DFT results

## bare NiAl(110) surface, ordered monolayer of the thiol C6H5F9S (R-SH → RS* + ½ H2, R = 1H,1H,2H,2H-perfluorohexyl), 3.46 molecules per nm², 2 per cell
BEEF-vdW on rev-vdW-DF2 geometries results
remark: this kind of calculation missed its lab check; such changes were mostly too negative
work function difference (coated minus uncoated): 0.18 eV

## uncoated θ-TaN(0001) whose outermost layer is Ta, ordered monolayer of the thiol C8H18S (R-SH → RS* + ½ H2, R = octyl), 5.38 molecules per nm², 2 per cell
BEEF-vdW on rev-vdW-DF2 geometries results
remark: this kind of calculation missed its lab check; such changes were mostly too negative
work function difference (coated minus uncoated): -2.34 eV